According to rev-vdW-DF2, C2H4 on Ni(111) has a shortest bond from adsorbate C to surface Ni of 1.97 Å, a longest C-H bond length within the adsorbate of 1.12 Å and a C-C bond length within the adsorbate of 1.44 Å.